Simulation summary

1. NaSn₂(AsO₄)₃ in R-3c, No. 167: r2SCAN shifted to the HSE06 gap refractive index at long wavelengths 1.67, electronic permittivity 2.80, refractive index at 589 nm 1.69, birefringence at long wavelengths 0.019, birefringence at 589 nm 0.019, Abbe number 44
2. barium terbium nickel oxide BaTb₂NiO₅ in Immm, No. 71: r2SCAN+U shifted to the HSE06 gap refractive index at long wavelengths 2.03, electronic permittivity 4.11, refractive index at 589 nm 2.07, birefringence at long wavelengths 0.035, birefringence at 589 nm 0.038, Abbe number 35
3. Cs2HPO3 in Pnma: r2SCAN shifted to the HSE06 gap refractive index at long wavelengths 1.60, electronic permittivity 2.56, refractive index at 589 nm 1.61, birefringence at long wavelengths 0.008, birefringence at 589 nm 0.010, Abbe number 58
4. sodium molybdenum chloride NaMoCl₆ in P4₂/m, No. 84: r2SCAN+U+rVV10 shifted to the HSE06 gap refractive index at long wavelengths 2.22, electronic permittivity 4.91, refractive index at 589 nm 3.10, birefringence at long wavelengths 0.029, birefringence at 589 nm 0.320, onset of direct absorption at 1 per μm 1.57 eV
5. C₁₂H₁₂HoNaO₁₂ in C222₁, No. 20: r2SCAN+rVV10 shifted to the HSE06 gap refractive index at long wavelengths 1.68, electronic permittivity 2.83, refractive index at 589 nm 1.72, birefringence at long wavelengths 0.205, birefringence at 589 nm 0.243, Abbe number 26
6. Fr3RhF6 in Fm-3m: r2SCAN shifted to the HSE06 gap refractive index at long wavelengths 1.60, electronic permittivity 2.57, refractive index at 589 nm 1.62, Abbe number 64, onset of direct absorption at 1 per μm 7.16 eV, theoretical onset above band gap 2.48 eV
7. Na5NiO2(CO3) in Pmm2: r2SCAN+U shifted to the HSE06 gap refractive index at long wavelengths 1.65, electronic permittivity 2.72, refractive index at 589 nm 1.70, birefringence at long wavelengths 0.112, birefringence at 589 nm 0.139, Abbe number 15
8. thallium calcium manganese bromide Tl₂CaMnBr₆ in R-3, No. 148: r2SCAN+U+rVV10 shifted to the HSE06 gap refractive index at long wavelengths 1.99, electronic permittivity 3.98, refractive index at 589 nm 2.06, birefringence at long wavelengths 0.039, birefringence at 589 nm 0.043, Abbe number 23
9. In2S3 in R-3: r2SCAN shifted to the HSE06 gap refractive index at long wavelengths 2.67, electronic permittivity 7.15, refractive index at 589 nm 2.99, birefringence at long wavelengths 0.002, birefringence at 589 nm 0.063, onset of direct absorption at 1 per μm 1.91 eV; vs lab value: In2S3 (I41/amd): electronic permittivity = 6.5; In2S3 (γ, P-3m1): refractive index = 3.06 (300 K, As-doped)
10. C13H8ClNO4 in Cc: r2SCAN+rVV10 shifted to the HSE06 gap refractive index at long wavelengths 1.79, electronic permittivity 3.19, refractive index at 589 nm 1.84, birefringence at long wavelengths 0.295, birefringence at 589 nm 0.338, Abbe number 18
11. C₁₇H₁₈N₂OS in P-1, No. 2: r2SCAN+rVV10 shifted to the HSE06 gap refractive index at long wavelengths 1.77, electronic permittivity 3.14, refractive index at 589 nm 1.82, birefringence at long wavelengths 0.221, birefringence at 589 nm 0.245, Abbe number 21
12. CdPaBr6 in C2/m: r2SCAN+rVV10 shifted to the HSE06 gap refractive index at long wavelengths 1.90, electronic permittivity 3.62, refractive index at 589 nm 1.94, birefringence at long wavelengths 0.047, birefringence at 589 nm 0.054, Abbe number 30
13. potassium iron rhodium selenide KFeRhSe₃ in P-1, No. 2: r2SCAN shifted to the HSE06 gap refractive index at long wavelengths 3.02, electronic permittivity 9.12, refractive index at 589 nm 2.96, birefringence at long wavelengths 0.808, birefringence at 589 nm 0.729, onset of direct absorption at 1 per μm 1.61 eV
14. Rb2Ce2S5 in Cmce: r2SCAN+rVV10 shifted to the HSE06 gap refractive index at long wavelengths 2.81, electronic permittivity 7.90, refractive index at 589 nm 2.89, birefringence at long wavelengths 0.637, birefringence at 589 nm 0.490, onset of direct absorption at 1 per μm 1.46 eV
15. Ba4TeS3 in Cmmm: r2SCAN+rVV10 shifted to the HSE06 gap refractive index at long wavelengths 2.18, electronic permittivity 4.76, refractive index at 589 nm 2.32, birefringence at long wavelengths 0.005, birefringence at 589 nm 0.014, onset of direct absorption at 1 per μm 2.85 eV
16. Eu₆PoO₁₂ in R-3, No. 148: r2SCAN shifted to the HSE06 gap refractive index at long wavelengths 2.20, electronic permittivity 4.86, refractive index at 589 nm 2.46, birefringence at long wavelengths 0.058, birefringence at 589 nm 0.015, onset of direct absorption at 1 per μm 2.39 eV